Computed values

## Ruddlesden–Popper Sr3V2O7 in I4/mmm, Br substituting for O (site 2 of 3), 1 in 28
PBEsol results
remark: doubtful
substitution energy: 3.28 eV

## gahnite (zinc aluminate), Ca substituting for Zn, 1 of 8 replaced
HSE06 results
remark: doubtful: it includes the strain energy of another functional's geometry
substitution energy: -1.80 eV

## Pd9CuBi2 in P4/mmm, #123, Sb substituting for Bi, 1 of 4 replaced
optB88-vdW results
remark: doubtful: it includes the strain energy of another functional's geometry
substitution energy: -0.46 eV

## Ca2PtGe3 in P6/mmm, Al substituting for Ge, 1 in 12
HSE06 results
remark: doubtful: it includes the strain energy of another functional's geometry
substitution energy: 0.32 eV

## Sc2MoGa5 in I4mm, #107, Zr substituting for Sc, 1 of 8 replaced
PET-MAD-S 1.6 (machine-learned potential) results
substitution energy: 0.06 eV

## MoIrSi in Pnma, Al substituting for Si, 1 in 8
r2SCAN results
substitution energy: 0.74 eV

## Mg3Zn3S2Te4 in P1, #1, Cu substituting for Mg (next to 2 S and 2 Te), 1 of 9 replaced
r2SCAN results
substitution energy: 2.77 eV

## Sr2AgSn5 in I4mm, #107, Ge substituting for Sn (8-fold site), 1 of 20 replaced
r2SCAN results
substitution energy: 0.07 eV

## NbSn4S8Se2 in P-3m1, Pb substituting for Sn (next to 3 S and 3 Se), 1 in 16
r2SCAN+D3(BJ) results
substitution energy: 1.29 eV

## BaLaCuS2Se in Cmcm, #63, P substituting for Se, 1 of 6 replaced
r2SCAN+D3(BJ)-ATM results
substitution energy: 2.16 eV

## Ca2Rh4AlSi3 in C222, Sb substituting for Si (4-fold site), 1 in 9
optB88-vdW results
remark: doubtful: it includes the strain energy of another functional's geometry
substitution energy: 0.80 eV

## alpha-chromium, substitutional Sb dopant, 1 of 32 replaced
PBEsol results
substitution energy: 1.16 eV